Formula & Space group & System & Theory & Work function [eV] \\
\hline
RhV2W(110) surface & P4/mmm & 8.6 Å slab & HISS+SOC & 4.54 \\
Co2PtNi8 & C2/m & (100) surface, 6.1 Å film & r2SCAN & 4.56 \\